DFT results

We ran r2SCAN on Ba2Mo2O4(OH)F7 (P1) and found that its formation energy is -2.9 eV atom⁻¹.